First-principles data

Q: What does r2SCAN give for the erbium manganese germanide ErMn₆Ge₆ (space group P6/mmm)?
A: The number of 4p electrons per germanium atom in filled states is 2.9 and the Ge 4p-band center vs. E_F (occupied states) is -3.55 eV.